1. GaN (P63mc) with Zn on 6.25% of the Ga sites (2.7×10²¹ cm⁻³), periodic array of neutral dopants, at the undoped r2SCAN lattice, no spin-orbit coupling: TASK on r²SCAN geometries (remark: the same calculation in HSE06 missed its lab check) optical effective mass along c (undoped host with as many holes in rigid bands) 1.37 m_e, optical effective mass perpendicular to c (undoped host with as many holes in rigid bands) 1.39 m_e
2. B-doped Si3Ge (P-4m2, 6.25% of Ge sites substituted, 7.5×10²⁰ cm⁻³), ordered alloy, periodically repeated neutral dopants, lattice constants fixed at the undoped r2SCAN values, no SOC: TASK on r²SCAN geometries (remark: the same calculation in HSE06 missed its lab check) optical effective mass along c (undoped host with as many holes in rigid bands) 0.314 m_e, optical effective mass perpendicular to c (undoped host with as many holes in rigid bands) 0.315 m_e